DFT results

PBEsol on HSE06 geometries run on elemental silicon (Si), Re(i) center, charge -1, spin 1, about Td symmetry, nucleus: Si with 4 Si at 2.35 to 2.36 Å, 5.94 Å from the atom with the most spin, mean of 12 alike (remark: sensitive to the k-mesh; the isotropic part lacks core polarization) finished: isotropic ²⁹Si hyperfine coupling a = -7.17 MHz, axial ²⁹Si hyperfine coupling b (A∥ = a + 2b) = -0.35 MHz